Computed values

Within r2SCAN+rVV10, F2NaO2V [P2_1] is found to have a magnetic moment of 0.00 μB per atom. Within r2SCAN, B6Ba2O12Pb [R-3] is found to have a magnetic moment of 0.00 μB per atom. Within r2SCAN+rVV10, As4GeSe8 [F-43m] is found to have a magnetic moment of 0.00 μB per atom. CdC6H6O6N2·5H2O [C2/c] was studied in r2SCAN+rVV10, where its magnetic moment equals 0.00 μB per atom. Ce4S12Si3 [R3c] was studied in r2SCAN (remark: the magnetic order is undecided), where its magnetic moment equals 0.21 μB per atom. Within r2SCAN, NiGaSn [I4/mmm] is found to have a magnetic moment of 0.00 μB per atom. AgLi12Pa3Se16 [C2] was studied in r2SCAN, where its magnetic moment equals 0.00 μB per atom. Within r2SCAN, MoO6Sr2Zn [P2_1/c] is found to have a magnetic moment of 0.00 μB per atom. KZr5Te10 [P-1] was studied in LDA, where its magnetic moment equals 0.00 μB per atom. Within r2SCAN+rVV10, MgSeTe2Zn2 [Cmc2_1] is found to have a magnetic moment of 0.00 μB per atom. GaSc2Te [R-3m] was studied in r2SCAN+rVV10, where its magnetic moment equals 0.00 μB per atom. Within r2SCAN+rVV10, TiGa15Bi8P8 [C2] (remark: the magnetic order is undecided) is found to have a magnetic moment of 0.03 μB per atom. AsCd2P3Si2 [C2] was studied in r2SCANh, where its magnetic moment equals 0.00 μB per atom. Gd6NiTe2 [P-62m] was studied in r2SCAN, where its magnetic moment equals 5.30 μB per atom. Within r2SCAN+rVV10, CaO2Sn [Pmmn] is found to have a magnetic moment of 0.00 μB per atom. Ta3Au2N [P4132] was studied in r2SCAN, where its magnetic moment equals 0.00 μB per atom. MnSi15(CN2)8N16 [P1] was studied in r2SCAN (remark: the magnetic order is undecided), where its magnetic moment equals 0.05 μB per atom. Within r2SCAN+rVV10, Ni2BiS [Pmma] is found to have a magnetic moment of 0.00 μB per atom. Ni2PtSi [I4/mcm] was studied in r2SCAN, where its magnetic moment equals 0.00 μB per atom. Within r2SCAN+rVV10, SrAuAs [P63/mmc] is found to have a magnetic moment of 0.00 μB per atom. Cd4SeS3 [P-43m] was studied in r2SCAN, where its magnetic moment equals 0.00 μB per atom. AgMgZr2 [P4mm] was studied in r2SCAN, where its magnetic moment equals 0.00 μB per atom. Within r2SCANh, Be16S8SeTe7 [I-4] is found to have a magnetic moment of 0.00 μB per atom. Within r2SCANh, Ba3GeO5 [I4/mcm] is found to have a magnetic moment of 0.00 μB per atom.